rev-vdW-DF2 run on hydroxylated α-cristobalite SiO2(101) (single silanols, 4.9 OH/nm²), band of the antisymmetric C-H stretch of CH3 bonded to N (the higher in wavenumber of 2 such; 4 modes per cell) at the reacting site after the step O-SiMe3* + SiH(NMe2)3 → O-SiH(NMe2)2* + SiMe3(NMe2) (earlier: SiMe3(NMe2) binds at O-H and loses NMe2 as HNMe2), simulation cell of 1.6 nm² (remark: the product may have lower forms) finished: average length of the bonds undergoing the stretching vibration = 1.101 Å